1. cubic GaAs, pair made of a Ga-on-As antisite defect and Si on the As site: r²SCAN energy of the lowest-lying structure found with net charge -3 and pair distance 5.67 Å, referenced to the closest pair -0.18 eV
2. wurtzite GaN, pair made of Ca on the Ga site and Zn on the Ga site: r²SCAN energy of the lowest-lying structure found with net charge -2 and pair distance 4.5 Å, referenced to the closest pair -0.20 eV